Computed values

amorphous phase of InGaZnO4 (3 K/ps quench), 12 O atoms (those within 4 Å of the defect) at interstitial H (charge -1; as H on metal; nearest metals Zn at 1.8 Å, In at 2.0 Å, In at 2.4 Å, Ga at 2.7 Å and Ga at 2.7 Å) / r²SCAN (remark: not checked against measurements; a learned potential made the glass; usually not the lowest form at this charge; without the cell's charged background, about 0.2 eV higher per unit of positive charge) / average defect-induced change in the initial-state O 1s binding energy of the same atoms: -0.17 eV